crystal  system  theory  remark  result
adsorbed Al(CH3)3 on Mo(110) with preadsorbed Cl at 5.3 atoms/nm²  simulation cell of 1.12 nm² in the surface plane  optB88-vdW//rev-vdW-DF2  the same calculation in rev-vdW-DF2 missed its lab check on clean surfaces; an adsorbed state may be short-lived  Ead (negative = bound) -1.10 eV; change in E_ads with respect to the pristine surface (positive = less strongly bound) 0.67 eV
adsorbed HCl on Ru(0001) with preadsorbed O at 9.8 atoms/nm²  simulation cell of 1.02 nm² in the surface plane  r2SCAN+rVV10//rev-vdW-DF2  the same calculation in rev-vdW-DF2 missed its lab check on clean surfaces  Ead (negative = bound) -0.82 eV